{"formula": "monoclinic zirconia", "case": "Cr(Zr), total spin moment of 0 μB in the +2 charge state and 1 μB in the +1 charge state", "xc": "HSE06", "remark": "the same atoms are lower as another defect; the spin is unsure; a lower electronic state was found; such values missed their lab check", "emission width at 0 K (electron capture at charge +2) [eV]": 0.54}
{"formula": "4H-silicon carbide", "case": "Ag(i), μ_tot(q = 0) = 1 μB, μ_tot(q = -1) = 0 μB, q = -1 in a metastable atomic configuration", "xc": "HSE06", "remark": "one charge is never the lowest (negative U); such values missed their lab check", "emission width at 0 K (hole capture at charge -1) [eV]": 0.38}
{"formula": "wurtzite GaN", "sg": "P63mc", "case": "Tc on Ga's site, net spin 1 μB at charge +1 and 0 μB at charge 0", "xc": "HSE06", "remark": "such values missed their lab check", "emission width at 0 K (hole capture at charge 0) [eV]": 0.42}
{"formula": "monoclinic hafnium oxide", "sg": "P21/c", "case": "Mo(i), total spin moment of 2 μB in the +4 charge state and 1 μB in the +3 charge state", "xc": "HSE06", "remark": "the spin is unsure; an unsure charge correction; such values missed their lab check", "emission width at 0 K (electron capture at charge +4) [eV]": 0.49}
{"formula": "low quartz (silica)", "case": "As(Si), total spin moment of 0 μB in the +1 charge state and 1 μB in the 0 charge state", "xc": "DD-r²SCAN", "remark": "one charge is never the lowest (negative U); such values missed their lab check", "emission width at 0 K (hole capture at charge 0) [eV]": 0.75}
{"formula": "beta-silicon nitride", "case": "Cd(Si), total spin moment of 1 μB in the -1 charge state and 0 μB in the -2 charge state", "xc": "DD-r²SCAN", "remark": "such values missed their lab check", "emission width at 0 K (electron capture at charge -1) [eV]": 0.62, "emission width at 0 K (hole capture at charge -2) [eV]": 0.56}
{"formula": "c-silicon", "case": "S(Si), total spin moment of 0 μB in the +2 charge state and 1 μB in the +1 charge state", "xc": "r2SCAN", "remark": "such values missed their lab check", "emission width at 0 K (electron capture at charge +2) [eV]": 0.07, "emission width at 0 K (hole capture at charge +1) [eV]": 0.07}
{"formula": "InGaZnO4", "sg": "P2/m", "case": "Ag on Ga's site, with its cations ordered, net spin 1 μB at charge -1 and 0 μB at charge -2", "xc": "DD-r²SCAN", "remark": "such values missed their lab check", "emission width at 0 K (hole capture at charge -2) [eV]": 0.48}
{"formula": "α-alumina", "case": "C(i), total spin moment of 1 μB in the +3 charge state and 0 μB in the +2 charge state", "xc": "r2SCAN", "remark": "the same atoms are lower as another defect; such values missed their lab check", "emission width at 0 K (electron capture at charge +3) [eV]": 0.72}
{"formula": "wurtzite ZnO", "sg": "P63mc", "case": "Ag on Zn's site, net spin 2 μB at charge +1 and 1 μB at charge 0", "xc": "DD-r²SCAN", "remark": "such values missed their lab check", "emission width at 0 K (electron capture at charge +1) [eV]": 0.35}